Computed values

DFT-PBEsol gives CoFe (#74) (starting space group Imma) a DOS(EF) of 0.650 states/eV per atom, an average Fermi velocity of 4.152 10⁵ m/s, a spin polarisation near the Fermi level of -52.17 % and a largest atomic spin magnetic moment of 2.786 μ_B. Measurements on CoFe (Pm-3m) find an ordered moment of 2.9 μB (for Fe, ordered alloy, neutron diffraction and magnetometer).
DFT (LDA) predicts that tin(IV) sulfide (#227) has a volume per atom of 22.3 Å³ per atom.
DFT-PBE gives PbZrNBi (P3m1) a calculated band gap Eg of 0.00 eV.
GFN1-xTB (tight binding) predicts that SnSi6C7 (#160) (-1% (0001) biaxial strain) has a hole effective mass (harmonic mean over directions) of 1.340 m_e.
DFT-PBEsol predicts that Ba2ZrPbO6 (#123) (-1.5% uniaxial deformation along [001]) has a ⟨ε⊥⟩ of 0.332 %.
PET-OMat-S (machine-learned potential) predicts that Pd2Au3Ag2Si3 (#10) (remark: without LO-TO splitting) has a highest optical phonon frequency at Γ of 377 1/cm.
DFT-HSE06 gives AsAlN2 (#156) a calculated band gap Eg of 0.38 eV.
DFT (LDA) predicts that CaZn3O4 (#12) (remark: without LO-TO splitting) has a highest optical phonon frequency at Γ of 540 1/cm.
DFT (LDA) predicts that a sheet of SbVSe4 (-0.8% uniaxial strain in its plane, at right angles to a shortest lattice vector) has an average DOS within approximately ±0.2 eV of the Fermi level of 0.481 states/eV per atom, a largest atomic spin magnetic moment of 0.000 μ_B, an elastic strain energy of 0.253 meV/atom and a uniaxial stress (tension positive) of -0.525 N/m.
DFT (LDA) predicts that a sheet of germanium monophosphide has an IP of 5.85 eV.
DFT-PBEsol predicts that Ti3TaSi4 (Pmmm) has a volume per atom of 14.5 Å³ per atom.
MACE-MPA-0 (machine-learned potential) predicts that BaCaHf2O6 (#25) has a volume per atom of 14.5 Å³ per atom.
PBE+D3(BJ) predicts that BiScSTe2 (#160) has a formation energy of -0.89 eV/atom.
DFT-r2SCAN predicts that Ba4Mg2In2Si3Ge (Fmm2) (+1% uniaxial strain along [001]) has an average DOS within approximately ±0.4 eV of the Fermi level of 0.421 states/eV per atom, an elastic strain energy of 0.817 meV/atom and a uniaxial stress σ (positive in tension) of 0.845 GPa.
DFT-PBE gives AuCrSe2 (#164) a lattice parameter a of 3.919 angstrom, a c-axis lattice parameter of 6.003 angstrom, a crystallographic density Dx of 8.464 g/cm^3 and an average nearest-neighbour interatomic distance of 2.663 angstrom.
DFT (LDA) predicts that NbPt3S6Se2 (#10) (at p = 6 GPa) (remark: doubtful) has an average DOS within approximately ±0.4 eV of the Fermi level of 0.375 states/eV per atom.
DFT-PBEsol predicts that HfSiC2 (P3m1) has a formation energy of -0.07 eV/atom.
DFT-r2SCAN gives α-Sr3P2O8 (#166) (uniaxial strain ∥ [11-20]: +2%, transverse dimensions constant) an average nearest-neighbour interatomic distance of 1.760 angstrom, a minimum first-shell coordination distance d_min of Sr of 2.436 angstrom and a maximum first-shell bond length around strontium of 2.802 angstrom.
PBE+U gives EuGa2Te4 (Cccm) a lattice parameter a of 6.812 angstrom, a unit-cell edge length b of 11.76 angstrom and a c-axis lattice parameter of 11.83 angstrom.
DFT (LDA) predicts that HgZnTe2 (P-4m2) has a calculated band gap Eg of 0.22 eV.
rVV10 gives AlBN2 (#51) a calculated band gap Eg of 2.25 eV.
PET-OMat-S (machine-learned potential) gives LiTl2Bi3Se6 (#12) (+1.5% (010) biaxial strain) a volume per atom of 29.5 Å³ per atom.
PBEsol0 predicts that TaNb2VO10 (#6) has a calculated Eg^dir of 3.334 eV.
RPBE predicts that Ba2SrZr3O9 (#65) (remark: doubtful) has a hole effective mass (harmonic mean over directions) of 1.298 m_e.